First-principles data

compound, symmetry, case, theory, remark, result
Hg2 Mg1 Te5 Zn2, "Cm, No. 8", "neutral missing Zn atom (site 2 of 2), 30-atom cell, from the pure elements", DFT-r2SCAN, -, ΔEf 2.33 eV
Fe8 La1 Ni1 Y2, "R3m, No. 160", -, BEEF-vdW, doubtful: it includes the strain energy of another functional's geometry, ΔH_mix relative to LaY2Ni9 (R-3m) and LaY2Fe9 (R-3m) 5.480 meV atom⁻¹
Mg8 S1 Se5 Sn2 Te4, "Pm, No. 6", -, DFT-PBEsol, doubtful, electron effective mass 0.25 m₀
GdFeO3-type lanthanum titanium trioxide, -, "Sc-for-La substitution, 1 in 8", OFR2, -, mean density of states in a window of roughly ±0.4 eV centred on EF 0.535 states/eV per atom